Simulation summary

BaCuF5 [C2/c, monoclinic]
functional: r2SCAN
V/N: 14.4 Å3/atom

LaSb2Zn [P4/nmm, tetragonal]
functional: r2SCAN+rVV10
ρ_calc: 7.12 g/cm^3
E_compound − E_competing phases: 66 meV atom⁻¹
cohesive energy Ec: 3.64 eV per atom
Fermi-level density of states: 0.36 per eV per atom

Cu9La2Zn8 [R-3m, rhombohedral]
functional: r2SCAN
ρ_calc: 8.01 g/cm^3
E_compound − E_competing phases: 25 meV atom⁻¹
cohesive energy Ec: 3.08 eV per atom
Fermi-level density of states: 0.47 per eV per atom

RbZnBe3F9 [P-6c2]
functional: r2SCAN
V/N: 13.3 Å3/atom

Br2MgO6 [P21/c, monoclinic]
functional: HSE06
computed Eg (direct): 6.22 eV

orthorhombic InLiSe2
functional: HSE06
V/N: 26.5 Å3/atom

CdF6Mg2 [P-31m, trigonal]
functional: a learned potential, quasi-harmonic to first order, on a structure that the potential relaxed and DFT didn't
αc (300 K, MLIP): 7.8 ppm/°C

CuRbS3Zr [Cmcm, orthorhombic]
functional: r2SCAN
ρ_calc: 4.10 g/cm^3
E_compound − E_competing phases: -128 meV atom⁻¹
cohesive energy Ec: 4.69 eV per atom

InLiP2Sr [I-4m2, tetragonal]
functional: HSE06
computed Eg (direct): 1.47 eV
ρ_calc: 4.13 g/cm^3
E_compound − E_competing phases: 93 meV atom⁻¹

BCu3S3 [Cc, monoclinic]
functional: r2SCAN
magnetization M: 0.00 Bohr magnetons per atom

PbPdSn [Cmce, orthorhombic], spin-restricted
functional: r2SCAN
heat of formation: -0.28 eV per atom

BaNi2O8Si2 [P-1, triclinic]
functional: r2SCAN+U
heat of formation: -2.30 eV per atom